orthorhombic BaLu2O4 in Cmcm; hybrid DFT (HSE06); density: 8.672 g/cm³; mean distance to the nearest neighbour: 2.274 Å; lattice constant a: 3.367 Å; lattice constant b: 11.11 Å; lattice constant c: 11.29 Å; mean distance from the Lu site to its 6 nearest neighbours: 2.273 Å
cubic ScLiZnAl in F-43m; DFT (r2SCAN); density: 3.744 g/cm³; mean distance to the nearest neighbour: 2.749 Å; lattice constant a: 6.349 Å; mean distance from the Li site to its 8 nearest neighbours: 2.749 Å
Y2SiTe in P4/mmm; DFT (r2SCAN); density: 5.079 g/cm³; mean distance to the nearest neighbour: 2.995 Å; lattice constant a: 4.266 Å; lattice constant c: 5.990 Å; mean distance from the Te site to its 6 nearest neighbours: 3.009 Å
TaAl3 in Pm-3m; DFT (r2SCAN); density: 6.946 g/cm³; mean distance to the nearest neighbour: 2.808 Å; lattice constant a: 3.971 Å; mean distance from the Ta site to its 12 nearest neighbours: 2.808 Å [expt.: TaAl3 (I4/mmm): density = 6.889 g/cm³ (X-ray)]
tetragonal Zr3TiTa4Si4 in I4mm; DFT (r2SCAN); density: 9.019 g/cm³; mean distance to the nearest neighbour: 2.723 Å; lattice constant a: 5.383 Å; lattice constant c: 14.71 Å; mean distance from Zr to its 5 nearest neighbours: 2.785 Å; mean distance from Ti to its 5 nearest neighbours: 2.779 Å
trigonal HfW4Se10 in P-3m1; r2SCAN+rVV10; density: 8.793 g/cm³; mean distance to the nearest neighbour: 2.566 Å; lattice constant a: 3.428 Å; lattice constant c: 31.62 Å; mean distance from the W site to its 6 nearest neighbours: 2.555 Å
rhombohedral LaPd2Si in R-3m; DFT (r2SCAN); density: 7.826 g/cm³; mean distance to the nearest neighbour: 2.682 Å; lattice constant a: 4.247 Å; lattice constant c: 15.48 Å; mean distance from the Si site to its 6 nearest neighbours: 2.529 Å
trigonal Sn3WS2Se3 in P3m1; r2SCAN+rVV10; density: 6.446 g/cm³; mean distance to the nearest neighbour: 2.592 Å; lattice constant a: 3.603 Å; lattice constant c: 19.27 Å; mean distance from the W site to its 3 nearest neighbours: 2.508 Å
orthorhombic Ga5As3Se3 in Pmm2; DFT (r2SCAN); density: 5.087 g/cm³; mean distance to the nearest neighbour: 2.412 Å; lattice constant a: 3.952 Å; lattice constant b: 11.84 Å; lattice constant c: 5.654 Å; mean distance from the As site to its 4 nearest neighbours: 2.446 Å
orthorhombic ZrAgGa in Amm2; DFT (r2SCAN); density: 8.148 g/cm³; mean distance to the nearest neighbour: 2.737 Å; lattice constant a: 3.140 Å; lattice constant b: 4.490 Å; lattice constant c: 7.772 Å; mean distance from the Zr site to its 14 nearest neighbours: 3.046 Å
trigonal Ba3Au2Cd2As4 in P-3m1; DFT (r2SCAN); density: 7.269 g/cm³; mean distance to the nearest neighbour: 2.885 Å; lattice constant a: 4.563 Å; lattice constant c: 16.85 Å; mean distance from the Cd site to its 4 nearest neighbours: 2.774 Å
CuCo2Al3 in P4/mmm; DFT (r2SCAN); density: 6.162 g/cm³; mean distance to the nearest neighbour: 2.464 Å; lattice constant a: 2.824 Å; lattice constant c: 8.863 Å; mean distance from the Cu site to its 12 nearest neighbours: 2.644 Å